Relaxed structures from a DFT study of these cases, among others:
- the reaction HF(g) → HF(surface, split or whole) on initially bare wurtzite ZnO(10-10), after adsorbing 0.7 HF per nm²
- the reaction HF(g) → HF(surface, split or whole) on initially bare wurtzite ZnO(10-10), after adsorbing 1.5 HF per nm²
- the removal of one surface atom as ZnF2(g) on initially bare wurtzite ZnO(10-10), after adsorbing 1.5 HF per nm²
- the removal of one surface atom as H2O(g) on initially bare wurtzite ZnO(10-10), after adsorbing 1.5 HF per nm²
- the reaction HF(g) → HF(surface, split or whole) on initially bare wurtzite ZnO(10-10), after adsorbing 3.0 HF per nm²
- the removal of one surface atom as ZnF2(g) on initially bare wurtzite ZnO(10-10), after adsorbing 3.0 HF per nm²
- the removal of one surface atom as H2O(g) on initially bare wurtzite ZnO(10-10), after adsorbing 3.0 HF per nm²
- the reaction HF(g) → HF(surface, split or whole) on initially bare wurtzite ZnO(10-10), after adsorbing 4.5 HF per nm²

They can include metastable forms and reference structures, such as a clean host or a free molecule. Learned potentials proposed many of the starting structures, and made any amorphous part.

The surface at one coverage (FHO64Zn64), relaxed in r2SCAN+rVV10 with the first 64 atoms held:
130
Lattice="12.9027 0 0 0 10.3924 0 0 0 29" pbc="T T F"
O 1.611 1.972 2
O 4.837 1.972 2
O 8.062 1.972 2
O 11.288 1.972 2
O 1.611 7.168 2
O 4.837 7.168 2
O 8.062 7.168 2
O 11.288 7.168 2
Zn 1.607 0.163 2.344
Zn 4.833 0.163 2.344
Zn 8.059 0.163 2.344
Zn 11.284 0.163 2.344
Zn 1.607 5.359 2.344
Zn 4.833 5.359 2.344
Zn 8.059 5.359 2.344
Zn 11.284 5.359 2.344
Zn 3.224 2.578 2.815
Zn 6.45 2.578 2.815
Zn 9.675 2.578 2.815
Zn 12.901 2.578 2.815
Zn 3.224 7.774 2.815
Zn 6.45 7.774 2.815
Zn 9.675 7.774 2.815
Zn 12.901 7.774 2.815
O 3.22 4.541 2.964
O 6.446 4.541 2.964
O 9.671 4.541 2.964
O 12.897 4.541 2.964
O 3.22 9.737 2.964
O 6.446 9.737 2.964
O 9.671 9.737 2.964
O 12.897 9.737 2.964
O 0.003 1.941 4.765
O 3.228 1.941 4.765
O 6.454 1.941 4.765
O 9.68 1.941 4.765
O 0.003 7.137 4.765
O 3.228 7.137 4.765
O 6.454 7.137 4.765
O 9.68 7.137 4.765
Zn -0.001 5.179 4.878
Zn 3.225 5.179 4.878
Zn 6.45 5.179 4.878
Zn 9.676 5.179 4.878
Zn -0.001 10.376 4.878
Zn 3.225 10.376 4.878
Zn 6.45 10.376 4.878
Zn 9.676 10.376 4.878
Zn 1.616 2.556 5.675
Zn 4.841 2.556 5.675
Zn 8.067 2.556 5.675
Zn 11.293 2.556 5.675
Zn 1.616 7.752 5.675
Zn 4.841 7.752 5.675
Zn 8.067 7.752 5.675
Zn 11.293 7.752 5.675
O 1.612 4.53 5.758
O 4.838 4.53 5.758
O 8.064 4.53 5.758
O 11.289 4.53 5.758
O 1.612 9.726 5.758
O 4.838 9.726 5.758
O 8.064 9.726 5.758
O 11.289 9.726 5.758
O 8.037 7.121 7.531
O 11.316 7.128 7.538
O 1.61 1.929 7.565
O 4.839 1.922 7.559
O 8.052 1.924 7.558
O 11.309 1.941 7.56
Zn 1.621 5.177 7.635
Zn 4.851 5.171 7.643
Zn 8.057 5.156 7.641
Zn 11.283 5.161 7.638
O 4.87 7.147 7.593
O 1.599 7.155 7.592
Zn 1.617 10.343 7.637
Zn 8.028 10.344 7.629
Zn 11.31 10.368 7.611
Zn 4.842 10.333 7.654
Zn 0.01 2.607 8.439
Zn 3.232 2.579 8.439
Zn 6.444 2.584 8.45
Zn 9.673 2.562 8.42
Zn 9.669 7.784 8.367
O 3.229 4.541 8.542
O 9.675 4.504 8.515
Zn 3.241 7.779 8.457
Zn 12.87 7.759 8.512
O 9.691 9.752 8.491
O 6.451 4.543 8.569
O 0.006 4.561 8.552
Zn 6.501 7.75 8.555
O 3.216 9.74 8.567
O 6.449 9.716 8.565
O 12.892 9.732 8.562
O 9.647 7.117 10.157
O 6.447 1.9 10.348
O 9.709 1.902 10.342
O 3.217 1.938 10.358
O 12.885 1.943 10.368
Zn 9.63 5.195 10.441
O 3.239 7.152 10.382
Zn 9.577 10.332 10.36
Zn 0.065 10.378 10.427
Zn 0.008 5.216 10.486
Zn 3.241 5.18 10.488
Zn 6.479 5.194 10.533
O 6.565 7.163 10.487
O 12.833 7.201 10.458
Zn 6.458 10.312 10.526
Zn 3.225 10.359 10.522
Zn 11.273 2.827 10.927
Zn 4.851 2.749 10.962
Zn 8.069 2.7 10.961
Zn 1.612 2.777 10.96
Zn 1.615 7.937 11.008
Zn 4.896 7.918 11.012
O 8.08 4.504 11.304
O 1.612 4.588 11.294
O 4.847 4.561 11.3
O 11.273 4.627 11.27
Zn 11.139 7.636 11.287
Zn 8.254 7.871 11.332
O 4.826 9.739 11.329
O 11.28 9.705 11.292
O 1.595 9.76 11.348
O 8.081 9.756 11.325
H 11.181 9.93 12.226
F 9.8 7.632 12.687

The surface at one coverage (F2H2O64Zn64), relaxed in r2SCAN+rVV10 with the first 64 atoms held:
132
Lattice="12.9027 0 0 0 10.3924 0 0 0 29" pbc="T T F"
O 1.611 1.972 2
O 4.837 1.972 2
O 8.062 1.972 2
O 11.288 1.972 2
O 1.611 7.168 2
O 4.837 7.168 2
O 8.062 7.168 2
O 11.288 7.168 2
Zn 1.607 0.163 2.344
Zn 4.833 0.163 2.344
Zn 8.059 0.163 2.344
Zn 11.284 0.163 2.344
Zn 1.607 5.359 2.344
Zn 4.833 5.359 2.344
Zn 8.059 5.359 2.344
Zn 11.284 5.359 2.344
Zn 3.224 2.578 2.815
Zn 6.45 2.578 2.815
Zn 9.675 2.578 2.815
Zn 12.901 2.578 2.815
Zn 3.224 7.774 2.815
Zn 6.45 7.774 2.815
Zn 9.675 7.774 2.815
Zn 12.901 7.774 2.815
O 3.22 4.541 2.964
O 6.446 4.541 2.964
O 9.671 4.541 2.964
O 12.897 4.541 2.964
O 3.22 9.737 2.964
O 6.446 9.737 2.964
O 9.671 9.737 2.964
O 12.897 9.737 2.964
O 0.003 1.941 4.765
O 3.228 1.941 4.765
O 6.454 1.941 4.765
O 9.68 1.941 4.765
O 0.003 7.137 4.765
O 3.228 7.137 4.765
O 6.454 7.137 4.765
O 9.68 7.137 4.765
Zn -0.001 5.179 4.878
Zn 3.225 5.179 4.878
Zn 6.45 5.179 4.878
Zn 9.676 5.179 4.878
Zn -0.001 10.376 4.878
Zn 3.225 10.376 4.878
Zn 6.45 10.376 4.878
Zn 9.676 10.376 4.878
Zn 1.616 2.556 5.675
Zn 4.841 2.556 5.675
Zn 8.067 2.556 5.675
Zn 11.293 2.556 5.675
Zn 1.616 7.752 5.675
Zn 4.841 7.752 5.675
Zn 8.067 7.752 5.675
Zn 11.293 7.752 5.675
O 1.612 4.53 5.758
O 4.838 4.53 5.758
O 8.064 4.53 5.758
O 11.289 4.53 5.758
O 1.612 9.726 5.758
O 4.838 9.726 5.758
O 8.064 9.726 5.758
O 11.289 9.726 5.758
O 4.84 1.939 7.547
O 4.84 7.136 7.547
O 1.631 1.939 7.566
O 8.049 1.939 7.566
O 11.291 1.93 7.565
Zn 11.29 5.149 7.648
Zn 1.61 5.16 7.635
Zn 4.839 5.172 7.617
Zn 8.068 5.16 7.635
O 1.631 7.135 7.566
O 8.049 7.135 7.566
O 11.291 7.127 7.565
Zn 11.29 10.345 7.648
Zn 1.61 10.356 7.635
Zn 4.839 10.368 7.617
Zn 8.068 10.356 7.635
Zn 0.01 2.572 8.448
Zn 9.67 2.572 8.448
Zn 0.01 7.768 8.448
Zn 9.671 7.768 8.448
Zn 3.253 2.579 8.474
Zn 6.428 2.579 8.474
O 3.24 4.545 8.541
O 6.438 4.545 8.541
Zn 3.253 7.776 8.474
Zn 6.428 7.776 8.474
O 3.24 9.741 8.541
O 6.438 9.741 8.541
O 0.007 4.533 8.551
O 9.671 4.533 8.551
O 0.007 9.729 8.551
O 9.671 9.729 8.551
O 0.013 1.925 10.362
O 9.668 1.925 10.362
O 3.266 1.952 10.353
O 6.414 1.952 10.353
Zn 3.179 5.193 10.419
Zn 6.499 5.192 10.419
O 0.013 7.121 10.362
O 3.266 7.148 10.353
O 6.414 7.148 10.353
O 9.668 7.121 10.362
Zn 3.179 10.389 10.419
Zn 6.5 10.389 10.419
Zn 0.006 5.153 10.509
Zn 9.672 5.153 10.509
Zn 0.006 10.349 10.509
Zn 9.672 10.349 10.509
Zn 1.64 2.723 10.988
Zn 8.041 2.722 10.988
Zn 11.291 2.729 10.977
Zn 1.64 7.919 10.988
Zn 8.041 7.918 10.988
Zn 11.292 7.926 10.977
O 1.634 4.543 11.304
O 4.839 4.496 11.33
O 8.044 4.543 11.303
O 11.29 4.543 11.304
O 1.634 9.739 11.304
O 4.839 9.692 11.329
O 8.044 9.739 11.303
O 11.29 9.74 11.304
Zn 4.84 2.535 11.42
Zn 4.84 7.731 11.42
H 4.839 5.084 12.142
H 4.839 10.28 12.142
F 4.84 1.325 12.837
F 4.84 6.521 12.837

The surface at one coverage (F4H4O64Zn64), relaxed in r2SCAN+rVV10 with the first 64 atoms held:
136
Lattice="12.9027 0 0 0 10.3924 0 0 0 29" pbc="T T F"
O 1.611 1.972 2
O 4.837 1.972 2
O 8.062 1.972 2
O 11.288 1.972 2
O 1.611 7.168 2
O 4.837 7.168 2
O 8.062 7.168 2
O 11.288 7.168 2
Zn 1.607 0.163 2.344
Zn 4.833 0.163 2.344
Zn 8.059 0.163 2.344
Zn 11.284 0.163 2.344
Zn 1.607 5.359 2.344
Zn 4.833 5.359 2.344
Zn 8.059 5.359 2.344
Zn 11.284 5.359 2.344
Zn 3.224 2.578 2.815
Zn 6.45 2.578 2.815
Zn 9.675 2.578 2.815
Zn 12.901 2.578 2.815
Zn 3.224 7.774 2.815
Zn 6.45 7.774 2.815
Zn 9.675 7.774 2.815
Zn 12.901 7.774 2.815
O 3.22 4.541 2.964
O 6.446 4.541 2.964
O 9.671 4.541 2.964
O 12.897 4.541 2.964
O 3.22 9.737 2.964
O 6.446 9.737 2.964
O 9.671 9.737 2.964
O 12.897 9.737 2.964
O 0.003 1.941 4.765
O 3.228 1.941 4.765
O 6.454 1.941 4.765
O 9.68 1.941 4.765
O 0.003 7.137 4.765
O 3.228 7.137 4.765
O 6.454 7.137 4.765
O 9.68 7.137 4.765
Zn -0.001 5.179 4.878
Zn 3.225 5.179 4.878
Zn 6.45 5.179 4.878
Zn 9.676 5.179 4.878
Zn -0.001 10.376 4.878
Zn 3.225 10.376 4.878
Zn 6.45 10.376 4.878
Zn 9.676 10.376 4.878
Zn 1.616 2.556 5.675
Zn 4.841 2.556 5.675
Zn 8.067 2.556 5.675
Zn 11.293 2.556 5.675
Zn 1.616 7.752 5.675
Zn 4.841 7.752 5.675
Zn 8.067 7.752 5.675
Zn 11.293 7.752 5.675
O 1.612 4.53 5.758
O 4.838 4.53 5.758
O 8.064 4.53 5.758
O 11.289 4.53 5.758
O 1.612 9.726 5.758
O 4.838 9.726 5.758
O 8.064 9.726 5.758
O 11.289 9.726 5.758
O 1.614 1.944 7.572
O 4.84 1.937 7.552
O 8.066 1.944 7.572
O 11.291 1.937 7.552
Zn 1.613 5.165 7.63
Zn 4.839 5.166 7.624
Zn 8.065 5.165 7.63
Zn 11.29 5.166 7.624
O 1.614 7.14 7.572
O 4.84 7.133 7.552
O 8.066 7.14 7.572
O 11.291 7.133 7.552
Zn 1.613 10.361 7.63
Zn 4.839 10.362 7.624
Zn 8.065 10.361 7.63
Zn 11.29 10.362 7.624
Zn 3.245 2.569 8.48
Zn 6.435 2.569 8.48
Zn 9.696 2.569 8.48
Zn 12.887 2.569 8.48
O 3.234 4.538 8.543
O 6.444 4.539 8.543
O 9.686 4.538 8.543
O 12.895 4.538 8.543
Zn 3.245 7.765 8.48
Zn 6.435 7.765 8.48
Zn 9.696 7.765 8.48
Zn 12.887 7.765 8.48
O 3.234 9.735 8.543
O 6.444 9.735 8.543
O 9.686 9.735 8.543
O 12.895 9.735 8.543
O 3.255 1.935 10.359
O 6.425 1.935 10.359
O 9.706 1.935 10.36
O 12.876 1.935 10.359
Zn 0.051 5.172 10.43
Zn 3.176 5.172 10.43
Zn 6.502 5.172 10.43
Zn 9.627 5.172 10.43
O 3.255 7.131 10.359
O 6.425 7.131 10.359
O 9.706 7.131 10.359
O 12.876 7.131 10.359
Zn 0.051 10.368 10.43
Zn 3.176 10.368 10.43
Zn 6.502 10.368 10.43
Zn 9.627 10.368 10.43
Zn 1.614 2.685 10.996
Zn 8.065 2.685 10.996
Zn 1.614 7.881 10.996
Zn 8.065 7.881 10.996
O 1.613 4.516 11.29
O 4.839 4.473 11.328
O 8.065 4.516 11.29
O 11.29 4.473 11.328
O 1.613 9.712 11.29
O 4.839 9.669 11.328
O 8.065 9.712 11.29
O 11.29 9.669 11.328
Zn 4.84 2.512 11.42
Zn 11.291 2.513 11.42
Zn 4.84 7.708 11.42
Zn 11.291 7.708 11.419
H 4.84 5.063 12.142
H 11.291 5.065 12.141
H 4.84 10.259 12.142
H 11.291 10.26 12.141
F 4.839 1.292 12.826
F 11.29 1.292 12.826
F 4.839 6.488 12.826
F 11.29 6.487 12.825

The surface at one coverage (F6H6O64Zn64), relaxed in r2SCAN+rVV10 with the first 64 atoms held:
140
Lattice="12.9027 0 0 0 10.3924 0 0 0 29" pbc="T T F"
O 1.611 1.972 2
O 4.837 1.972 2
O 8.062 1.972 2
O 11.288 1.972 2
O 1.611 7.168 2
O 4.837 7.168 2
O 8.062 7.168 2
O 11.288 7.168 2
Zn 1.607 0.163 2.344
Zn 4.833 0.163 2.344
Zn 8.059 0.163 2.344
Zn 11.284 0.163 2.344
Zn 1.607 5.359 2.344
Zn 4.833 5.359 2.344
Zn 8.059 5.359 2.344
Zn 11.284 5.359 2.344
Zn 3.224 2.578 2.815
Zn 6.45 2.578 2.815
Zn 9.675 2.578 2.815
Zn 12.901 2.578 2.815
Zn 3.224 7.774 2.815
Zn 6.45 7.774 2.815
Zn 9.675 7.774 2.815
Zn 12.901 7.774 2.815
O 3.22 4.541 2.964
O 6.446 4.541 2.964
O 9.671 4.541 2.964
O 12.897 4.541 2.964
O 3.22 9.737 2.964
O 6.446 9.737 2.964
O 9.671 9.737 2.964
O 12.897 9.737 2.964
O 0.003 1.941 4.765
O 3.228 1.941 4.765
O 6.454 1.941 4.765
O 9.68 1.941 4.765
O 0.003 7.137 4.765
O 3.228 7.137 4.765
O 6.454 7.137 4.765
O 9.68 7.137 4.765
Zn -0.001 5.179 4.878
Zn 3.225 5.179 4.878
Zn 6.45 5.179 4.878
Zn 9.676 5.179 4.878
Zn -0.001 10.376 4.878
Zn 3.225 10.376 4.878
Zn 6.45 10.376 4.878
Zn 9.676 10.376 4.878
Zn 1.616 2.556 5.675
Zn 4.841 2.556 5.675
Zn 8.067 2.556 5.675
Zn 11.293 2.556 5.675
Zn 1.616 7.752 5.675
Zn 4.841 7.752 5.675
Zn 8.067 7.752 5.675
Zn 11.293 7.752 5.675
O 1.612 4.53 5.758
O 4.838 4.53 5.758
O 8.064 4.53 5.758
O 11.289 4.53 5.758
O 1.612 9.726 5.758
O 4.838 9.726 5.758
O 8.064 9.726 5.758
O 11.289 9.726 5.758
O 11.327 1.936 7.549
O 4.875 7.132 7.549
O 8.018 1.948 7.552
O 1.577 1.955 7.582
O 4.88 1.955 7.586
Zn 1.603 5.178 7.619
Zn 4.86 5.161 7.621
Zn 8.043 5.184 7.62
Zn 11.307 5.183 7.61
O 1.567 7.145 7.552
O 8.029 7.152 7.582
O 11.331 7.151 7.586
Zn 1.592 10.381 7.62
Zn 4.856 10.379 7.61
Zn 8.055 10.374 7.619
Zn 11.311 10.357 7.621
Zn 9.676 2.572 8.384
Zn 3.224 7.769 8.384
Zn 3.227 2.568 8.459
O 3.22 4.528 8.483
O 9.676 4.542 8.494
Zn 9.679 7.765 8.459
O 3.224 9.739 8.494
O 9.672 9.724 8.483
Zn 6.467 2.573 8.59
Zn 12.882 2.562 8.572
O 0.004 4.541 8.558
O 6.463 4.548 8.583
Zn 0.016 7.769 8.59
Zn 6.431 7.758 8.572
O 0.011 9.745 8.583
O 6.456 9.737 8.558
O 9.663 1.873 10.181
O 3.212 7.07 10.181
O 3.233 1.949 10.313
Zn 3.368 5.153 10.342
Zn 9.761 5.189 10.34
O 9.684 7.146 10.313
Zn 9.82 10.349 10.342
Zn 3.309 10.385 10.34
Zn 6.353 0 10.398
Zn 12.804 5.196 10.397
O 6.547 1.946 10.513
O 12.79 1.971 10.49
Zn 6.337 5.179 10.462
O 0.095 7.142 10.513
O 6.339 7.167 10.49
Zn 12.788 10.376 10.462
F 1.62 4.422 11.165
F 8.072 9.618 11.166
Zn 1.603 2.391 11.286
Zn 8.21 2.528 11.33
Zn 11.097 2.627 11.339
O 4.812 4.468 11.321
O 11.286 4.539 11.321
O 8.07 4.551 11.278
Zn 8.054 7.588 11.286
Zn 1.759 7.724 11.33
Zn 4.646 7.823 11.339
O 1.619 9.747 11.278
O 4.835 9.735 11.321
O 11.263 9.664 11.321
Zn 4.832 2.591 11.373
Zn 11.283 7.787 11.373
H 8.148 4.999 12.147
H 1.696 10.194 12.147
H 4.695 0.49 12.555
H 11.146 5.686 12.553
F 9.602 2.439 12.687
F 3.15 7.636 12.687
F 1.937 1.486 12.908
F 8.388 6.681 12.907
O 4.568 1.4 12.952
O 11.02 6.595 12.951
H 3.604 1.441 13.169
H 10.057 6.636 13.17

The surface at one coverage (F8H8O64Zn64), relaxed in r2SCAN+rVV10 with the first 64 atoms held:
144
Lattice="12.9027 0 0 0 10.3924 0 0 0 29" pbc="T T F"
O 1.611 1.972 2
O 4.837 1.972 2
O 8.062 1.972 2
O 11.288 1.972 2
O 1.611 7.168 2
O 4.837 7.168 2
O 8.062 7.168 2
O 11.288 7.168 2
Zn 1.607 0.163 2.344
Zn 4.833 0.163 2.344
Zn 8.059 0.163 2.344
Zn 11.284 0.163 2.344
Zn 1.607 5.359 2.344
Zn 4.833 5.359 2.344
Zn 8.059 5.359 2.344
Zn 11.284 5.359 2.344
Zn 3.224 2.578 2.815
Zn 6.45 2.578 2.815
Zn 9.675 2.578 2.815
Zn 12.901 2.578 2.815
Zn 3.224 7.774 2.815
Zn 6.45 7.774 2.815
Zn 9.675 7.774 2.815
Zn 12.901 7.774 2.815
O 3.22 4.541 2.964
O 6.446 4.541 2.964
O 9.671 4.541 2.964
O 12.897 4.541 2.964
O 3.22 9.737 2.964
O 6.446 9.737 2.964
O 9.671 9.737 2.964
O 12.897 9.737 2.964
O 0.003 1.941 4.765
O 3.228 1.941 4.765
O 6.454 1.941 4.765
O 9.68 1.941 4.765
O 0.003 7.137 4.765
O 3.228 7.137 4.765
O 6.454 7.137 4.765
O 9.68 7.137 4.765
Zn -0.001 5.179 4.878
Zn 3.225 5.179 4.878
Zn 6.45 5.179 4.878
Zn 9.676 5.179 4.878
Zn -0.001 10.376 4.878
Zn 3.225 10.376 4.878
Zn 6.45 10.376 4.878
Zn 9.676 10.376 4.878
Zn 1.616 2.556 5.675
Zn 4.841 2.556 5.675
Zn 8.067 2.556 5.675
Zn 11.293 2.556 5.675
Zn 1.616 7.752 5.675
Zn 4.841 7.752 5.675
Zn 8.067 7.752 5.675
Zn 11.293 7.752 5.675
O 1.612 4.53 5.758
O 4.838 4.53 5.758
O 8.064 4.53 5.758
O 11.289 4.53 5.758
O 1.612 9.726 5.758
O 4.838 9.726 5.758
O 8.064 9.726 5.758
O 11.289 9.726 5.758
O 11.322 1.944 7.541
O 4.871 7.14 7.541
O 1.589 1.946 7.568
O 4.864 1.961 7.584
O 8.052 1.955 7.576
Zn 1.609 5.178 7.627
Zn 4.847 5.177 7.606
Zn 8.045 5.173 7.619
Zn 11.294 5.192 7.604
O 8.04 7.142 7.568
O 1.6 7.151 7.576
O 11.315 7.157 7.584
Zn 1.594 10.37 7.619
Zn 4.842 10.388 7.604
Zn 8.061 10.374 7.627
Zn 11.299 10.373 7.606
Zn 3.216 2.568 8.472
Zn 9.706 2.55 8.467
Zn 12.888 2.607 8.531
O 3.242 4.529 8.499
O 9.677 4.531 8.509
Zn 3.255 7.746 8.466
Zn 6.437 7.803 8.532
Zn 9.668 7.765 8.472
O 3.226 9.727 8.509
O 9.693 9.725 8.499
Zn 6.464 2.547 8.579
O 6.442 4.526 8.557
O 12.884 4.584 8.554
Zn 0.013 7.744 8.579
O 12.893 9.722 8.557
O 6.433 9.78 8.554
Zn 3.296 0.007 10.322
Zn 12.794 0.116 10.332
O 3.211 1.934 10.335
O 9.766 1.879 10.278
Zn 9.747 5.203 10.322
Zn 6.342 5.312 10.331
O 3.314 7.075 10.277
O 9.663 7.13 10.335
O 12.844 2.02 10.395
Zn 3.177 5.131 10.377
O 6.392 7.216 10.395
Zn 9.629 10.327 10.377
O 6.495 1.95 10.504
Zn 0.06 5.129 10.455
O 0.043 7.146 10.503
Zn 6.511 10.325 10.455
F 8.027 4.498 11.071
F 1.575 9.695 11.071
Zn 8.171 2.394 11.326
Zn 1.597 2.64 11.281
O 4.861 4.433 11.33
O 1.641 4.536 11.286
Zn 1.72 7.591 11.326
Zn 8.049 7.836 11.281
O 11.312 9.63 11.33
O 8.093 9.732 11.286
Zn 4.804 2.458 11.4
O 11.271 4.479 11.352
Zn 11.255 7.654 11.4
O 4.82 9.675 11.352
Zn 11.144 2.458 11.614
Zn 4.692 7.654 11.614
H 4.946 4.959 12.168
H 11.178 5.032 12.171
H 4.726 10.228 12.172
H 11.397 10.156 12.167
F 9.377 2.689 12.737
F 2.925 7.886 12.737
F 11.938 1.192 12.848
F 5.484 6.388 12.849
F 4.379 1.332 12.856
F 10.831 6.527 12.856
O 1.572 1.817 13.09
O 8.019 7.013 13.091
H 0.716 1.358 13.241
H 7.161 6.556 13.239
H 2.341 1.282 13.336
H 8.786 6.476 13.339

The surface at one coverage (F12H12O64Zn64), relaxed in r2SCAN+rVV10 with the first 64 atoms held:
152
Lattice="12.9027 0 0 0 10.3924 0 0 0 29" pbc="T T F"
O 1.611 1.972 2
O 4.837 1.972 2
O 8.062 1.972 2
O 11.288 1.972 2
O 1.611 7.168 2
O 4.837 7.168 2
O 8.062 7.168 2
O 11.288 7.168 2
Zn 1.607 0.163 2.344
Zn 4.833 0.163 2.344
Zn 8.059 0.163 2.344
Zn 11.284 0.163 2.344
Zn 1.607 5.359 2.344
Zn 4.833 5.359 2.344
Zn 8.059 5.359 2.344
Zn 11.284 5.359 2.344
Zn 3.224 2.578 2.815
Zn 6.45 2.578 2.815
Zn 9.675 2.578 2.815
Zn 12.901 2.578 2.815
Zn 3.224 7.774 2.815
Zn 6.45 7.774 2.815
Zn 9.675 7.774 2.815
Zn 12.901 7.774 2.815
O 3.22 4.541 2.964
O 6.446 4.541 2.964
O 9.671 4.541 2.964
O 12.897 4.541 2.964
O 3.22 9.737 2.964
O 6.446 9.737 2.964
O 9.671 9.737 2.964
O 12.897 9.737 2.964
O 0.003 1.941 4.765
O 3.228 1.941 4.765
O 6.454 1.941 4.765
O 9.68 1.941 4.765
O 0.003 7.137 4.765
O 3.228 7.137 4.765
O 6.454 7.137 4.765
O 9.68 7.137 4.765
Zn -0.001 5.179 4.878
Zn 3.225 5.179 4.878
Zn 6.45 5.179 4.878
Zn 9.676 5.179 4.878
Zn -0.001 10.376 4.878
Zn 3.225 10.376 4.878
Zn 6.45 10.376 4.878
Zn 9.676 10.376 4.878
Zn 1.616 2.556 5.675
Zn 4.841 2.556 5.675
Zn 8.067 2.556 5.675
Zn 11.293 2.556 5.675
Zn 1.616 7.752 5.675
Zn 4.841 7.752 5.675
Zn 8.067 7.752 5.675
Zn 11.293 7.752 5.675
O 1.612 4.53 5.758
O 4.838 4.53 5.758
O 8.064 4.53 5.758
O 11.289 4.53 5.758
O 1.612 9.726 5.758
O 4.838 9.726 5.758
O 8.064 9.726 5.758
O 11.289 9.726 5.758
O 1.594 7.135 7.55
O 1.616 1.948 7.568
O 11.302 1.948 7.57
O 4.868 1.951 7.568
O 8.076 1.959 7.581
Zn 1.62 5.17 7.628
Zn 4.849 5.164 7.643
Zn 8.042 5.171 7.632
Zn 11.283 5.179 7.626
O 4.82 7.13 7.55
O 8.045 7.139 7.556
O 11.268 7.146 7.556
Zn 1.629 10.372 7.61
Zn 4.856 10.376 7.606
Zn 8.076 10.386 7.602
Zn 11.3 10.375 7.607
Zn 0.007 2.568 8.513
Zn 3.241 2.579 8.472
Zn 6.466 2.591 8.52
Zn 9.698 2.578 8.507
O 9.665 4.54 8.538
O 12.901 4.534 8.534
Zn 3.216 7.746 8.491
Zn 6.434 7.75 8.492
Zn 9.655 7.774 8.493
Zn 12.892 7.77 8.476
O 0.009 9.744 8.519
O 3.246 9.719 8.499
O 6.473 9.728 8.514
O 9.681 9.748 8.531
O 3.228 4.542 8.567
O 6.45 4.553 8.609
O 3.259 1.871 10.312
O 0.012 7.148 10.321
O 3.139 7.116 10.329
O 6.391 7.122 10.322
O 9.728 7.103 10.303
Zn 3.305 10.317 10.347
Zn 6.515 10.332 10.345
O 0.013 1.898 10.393
O 6.481 1.89 10.388
O 9.749 1.929 10.389
Zn 9.598 5.166 10.409
Zn 12.877 5.205 10.391
Zn 0.064 10.339 10.369
Zn 9.758 10.375 10.358
Zn 3.189 5.181 10.455
Zn 6.433 5.196 10.526
H 2.369 7.487 10.786
H 12.162 7.514 10.808
H 5.701 7.537 10.857
H 9.152 7.496 10.973
Zn 1.66 2.527 11.236
F 4.916 9.648 11.162
F 1.683 9.672 11.15
F 11.348 9.713 11.205
Zn 4.853 2.534 11.257
Zn 8.105 2.537 11.274
Zn 11.336 2.609 11.324
O 1.56 4.476 11.316
O 11.265 4.566 11.289
F 8.135 9.868 11.297
O 4.786 4.482 11.37
O 8.044 4.466 11.383
O 1.968 1.693 13.02
F 4.554 1.767 13.004
Zn 10.989 5.482 12.995
O 8.289 1.764 13.112
F 9.383 6.555 13.055
H 7.947 0.873 13.243
H 2.941 1.597 13.166
Zn 1.316 5.095 13.151
Zn 4.738 5.135 13.209
O 11.473 2.191 13.274
Zn 8.098 5.077 13.294
F 6.389 6.086 13.312
F 12.679 6.231 13.388
F 3.004 5.905 13.509
H 1.596 2.308 13.695
H 12.27 2.631 13.658
H 10.726 2.685 13.682
H 7.895 2.398 13.787
F 9.905 4.17 13.903
H 4.674 2.889 14.131
F 0.655 3.576 14.099
F 7.349 3.671 14.411
O 4.84 3.745 14.602
H 5.821 3.707 14.766
